First-principles data

At the TASK level, Ga3Lu (space group Pm-3m, no. 221) (remark: not checked against measurements) shows a ballistic-limit conductance per cross-sectional area, current crossing the (001) plane of 0.831 ×10¹⁵ S/m², a ballistic-limit conductance per cross-sectional area, current crossing the (110) plane of 0.829 ×10¹⁵ S/m², a ballistic-limit conductance per cross-sectional area, current crossing the (111) plane of 0.814 ×10¹⁵ S/m² and a ⟨G/A⟩ in the ballistic limit, averaged over all plane normals of 0.830 ×10¹⁵ S/m².
At the scalar-relativistic ωB97M-V level, an isolated system of one neutral nickel atom and one neutral technetium atom (lowest state identified, atoms colliding head-on, vs. initial relative kinetic energy) (remark: not checked against measurements) shows a minimum interatomic separation R_min in a collision at 1000 eV of 0.603 Å and a minimum interatomic separation R_min in a collision at 3000 eV of 0.4267 Å.
According to rev-vdW-DF2, the reaction Ru(chd)(CO)3* → Ru(cyclo[CH2CHCHCHCHCH])(CO)3* + H* on Ru(0001) precovered with 1.3 chd per nm² (1.59 nm² cell, chd: 1,3-cyclohexadiene) (remark: the search may have missed a lower arrangement of the layer) has a d(C–H) at the transition state for the bond being cleaved of 1.41 Å, a magnitude of the imaginary frequency at the transition state in the rigid-slab approximation of 738 cm⁻¹, a q_Bader(ads) at the TS of -1.33 e and an E_ZPE(TS) − E_ZPE(IS) of -0.23 eV.
At the HSE06 on r2SCAN geometries level, a Zn atom (bonded to 4 O; 3.63 Å from the defect) at an O vacancy (charge +2; the missing O was bonded to 1 Ga and 2 Zn; nearest metals Zn at 2.0 Å, Ga at 2.0 Å, Zn at 2.5 Å, Zn at 3.2 Å and Ga at 3.2 Å) in amorphous Ga-Zn oxide (Ga:Zn = 1:5) (remark: such values missed their lab check; a learned potential made the glass) shows a ⁶⁷Zn quadrupolar coupling constant C_Q of -20.8 MHz.
At the PBEsol level, titanium-doped HfO2 in the polar Pca2_1 phase, Ti on 6.25% of cation sites ((111)-oriented film at 0% biaxial strain, single Hf30Ti2O64 special quasirandom structure, lowest unconstrained polarization-switching path found for 32 formula units) (remark: not checked against measurements) shows an energy barrier to polarisation reversal, ΔEb of 47.1 meV per formula unit.
According to DD-r2SCAN, an oxygen-site vacancy (V_O) in monoclinic O2Zr (space group P2_1/c, no. 14) (most stable configuration of each charge state) (remark: the supercell may bias an open shell's anisotropy; not checked against measurements) has a lowest of the three principal elastic dipole components, charge +1, Fermi level pinned to the VBM (positive = lattice dilation) of -4.1 eV, an intermediate principal value of the elastic dipole tensor (positive = expansive) for charge state +1, Fermi level at the VBM of -1.4 eV and a largest principal value of the elastic dipole tensor in charge state +1 with the Fermi level at the VBM (positive for lattice expansion) of 0.2 eV.
At the ωB97M-V//ωB97X-D3(BJ) level, the gas-phase dissociation CHF2CF2CH2F⁻ (in loosely held pieces) → CHF2CF2CHF + H⁻ (parent molecule: 1,1,2,2,3-pentafluoropropane) (remark: not checked against measurements; the ion is at best metastable) shows a ΔE of dissociation at 0 K of 3.49 eV.
At the ωB97M-V//ωB97X-D3(BJ) level, the gas-phase dissociation GaCpMe⁺ → GaCp⁺ + CH3 (remark: not checked against measurements) shows a ΔE of dissociation at 0 K of 3.06 eV.